Si3As2O9 in I-43m; r²SCAN; calculated minimum direct energy gap 4.76 eV